rev-vdW-DF2 gives the reaction N2H4* → NH2NH* + H* on Rh(211) precovered with 1.7 acac per nm² (1.78 nm² cell, acac: acetylacetonate) (remark: not checked against measurements) a reaction energy (each species adsorbed separately) of -0.14 eV. HSE06 on r²SCAN+rVV10 geometries gives an α-In2Se3-structured GaInSeTe2 monolayer ordered Te-Ga-Se-In-Te from its bottom face (relaxed from a polar start, fourfold metal below and sixfold above) (remark: not checked against measurements) a calculated band gap of 1.03 eV. r²SCAN on HSE06 geometries gives nickel incorporated on the tin sublattice in rutile tin(IV) oxide (P42/mnm) (charge -2, spin 1, about D2h symmetry, nucleus: Ni with 6 O at 2.08 to 2.09 Å, part of the defect and with the most spin) (remark: transition-metal guests' couplings missed their lab check; the orbital term is left out, and may be large) an axial ⁶¹Ni hyperfine coupling b (A∥ = a + 2b) of -2.91 MHz. r²SCAN+rVV10 gives a surface Co atom (bonded to 9 Co, and to Ge of the adsorbate; level with the adsorbate-free surface's top heavy atom) beside the adsorbed product of the step GeH4 → GeH3* + H* on adsorbate-free Co(0001) (coverage 1.19 per nm²) (remark: the product may have lower forms) a shortest bond length Co-Co of 2.39 Å, a longest bond length Co-Co of 2.55 Å and a bond length Co-Ge (to the adsorbate) of 2.61 Å. PBEsol on r²SCAN geometries gives Au on Ir's site in IrO2 (P42/mnm) (remark: not checked against measurements) a solution energy (against bulk Au and bulk Ir) of 3.32 eV. optB88-vdW//rev-vdW-DF2 predicts that CH4 at Al-terminated ZrAl3(110) (D0₂₃ phase) (remark: the same calculation in rev-vdW-DF2 missed its lab check on binding energies) has a harmonic free energy of adsorption at 10 Pa (200 °C) of 0.63 eV, a harmonic free energy of adsorption at 10 Pa (300 °C) of 0.78 eV and a harmonic free energy of adsorption at 10 Pa (400 °C) of 0.92 eV. r²SCAN+rVV10 gives an F atom (bonded to Cl; F-Cl 1.66 Å) of intact adsorbed ClF3 on fluorine-terminated m-HfO2(001) with a bridging F density of 7.6 nm⁻² (coverage 0.95 per nm²) (remark: one of several forms of this termination; the surface is metastable, as it has a lower form; at best metastable, as a reacted form is lower) a height above the adsorbate-free surface's top heavy atom of 2.4 Å. r²SCAN ΔSCF on HSE06 geometries gives a Si atom (bonded to 4 O at 1.57 to 1.79 Å; 3.3 Å from the defect's centre; 3.6 Å into the amorphous SiO2 from the interface) at an O vacancy (charge +2; 1.3 Å into the amorphous SiO2 from the interface) in a stack of SiO2 (amorphous) on Ga2O3(-201) (β phase) (remark: atoms' shifts narrowly missed their lab check; one small model of the interface; includes a wider rearrangement of the stack; atoms move off their sites; the frozen core made Si's shifts 12% too large in test molecules) a core-level Si 2p binding-energy shift (relative to the mean line inside the amorphous SiO2 without the defect) of 1.33 eV.